DFT results

Task: estimate the PBE0@PBE result for HfSiO4 (F-43m).
Answer: calculated band gap 7.16 eV
In the lab, HfSiO4 (amorphous) shows a band gap of 6.0 eV.

Task: estimate the HSE03 result for a neutral O vacancy (6-fold site) in Sr2RuNbO6 (I4/m) (30-atom cell).
Answer: net spin moment of the cell 3 μB and largest spin moment on one atom 0.771 μB

Task: estimate the PBE result for HfZrC₂ (11-20) (R-3m) (6.6 Å thick).
Answer: work function 3.18 eV

Task: estimate the LDA result for MoSeTe (C2/m).
Answer: hole mass (harmonic mean over directions) 1.288 m_e

Task: estimate the r2SCAN result for SiO2 (P21).
Answer: shortest distance between two atoms 1.603 Å

Q: What does LDA give for a sheet of InGaSe₂ (R3m) (1L) (remark: doubtful)?
A: The electron affinity is 4.46 eV.

Q: What does PBEsol+D3(BJ) give for Cl substituting for Se (site 2 of 3) in Ga4TeSe3 (P3m1) (1 in 12) (remark: doubtful: it includes the strain energy of another functional's geometry)?
A: The substitution energy is 0.45 eV.

Q: What does PBEsol give for GeSi₃ (001) (P2/m) (H-terminated 20.3 Å slab)?
A: The calculated smallest direct gap is 0.482 eV.